The (110) surface of SrCaAg [C2/m] (12.1 Å film) was studied in HISS, where its workfunction equals 2.52 eV.